Compound  Space group  Theory  Remark  Result
10 µm of 3C-BN, doped to 8e15 cm⁻³  -  VASP (PBE)  an upper limit  log₁₀ tunnelling current density at breakdown -20 A/cm²
CuIn (0001)  P6/mmm, no. 191  learned potential, on a structure that it relaxed and DFT didn't  -  MLIP adsorption energy E_ads of H at the MLIP-relaxed geometry -0.13 eV; E_ads(CH3) from MLIP relaxation 1.09 eV; ΔE_H* − ΔE_CH3* (ML potential, structure optimized with the same potential) -1.22 eV
BaPd2Si (001)  Pmmn, no. 59  r²SCAN  -  surface energy γ 0.53 J m⁻²
Si: the Si(001) surface with 1 C, 2 Cl and 1 Si added, structure c1d6f5  -  Ours   (PBEsol)  -  total energy change from the initial state -0.68 eV
scheelite hafnium germanate  -  r²SCAN  -  ρ 8.44 g/cm³; E_compound − E_competing phases -18 meV atom⁻¹; atomisation energy per atom 6.43 eV atom⁻¹
Pt/Rh(111) at 150 °C with an interlayer of Os and −1% strain on the slab  -  Ours   (PBE)  -  d-band center -2.99 eV; minimum site-exchange energy with the second layer 0.16 eV; adsorption energy of CO -1.40 eV; CO–metal stretching vibration frequency in the atop geometry 507 cm⁻¹; C-O bond stretching frequency of CO in the on-top position 2079 cm⁻¹
MoSe2: monolayer MoSe2 with 3 O and 1 H added, and 1 Se removed, structure 0e8b10  -  Ours   (PBEsol)  -  total energy change from the initial state -4.05 eV
LiBiO2 (100)  Ibam, no. 72  r²SCAN+D4  -  surface energy γ 0.21 J m⁻²
CrB-type HfPt  -  PBE  -  net magnetization 0.00 Bohr magnetons per atom
Pa2SbTe (331)  Fm-3m, no. 225  r²SCAN+rVV10  -  surface energy γ 1.33 J m⁻²
VNi  P4/mmm, no. 123  PBE  -  mean atomic volume 11.9 Å³/atom
Si(111) functionalized with 1/3 ML each of CH3, H and SH under +2% strain  -  Ours   (LDA)  counted from the hydrogen-terminated face  change in surface stress 0.192 N/m